Calculated properties

With GGA-PBE, we obtain for CaSO4 [P6222] a calculated density of 2.47 g/cc, a decomposition energy ΔEd (compound minus competing phases) of -206 meV/atom and a cohesive energy (E_coh) of 5.09 eV atom⁻¹. In the lab, CaSO4 (P6222) shows a density of 2.58 g/cm³ (α-CaSO4 III (soluble anhydrite)). In the lab, CaSO4 (Cmcm) shows a cohesive energy of 4.9883 eV per atom (298 K, standard enthalpy of atomisation).

With r2SCAN+U, we obtain for VMnCsO4 [R-3m, rhombohedral] a calculated density of 3.64 g/cc and a decomposition energy ΔEd (compound minus competing phases) of -25 meV/atom.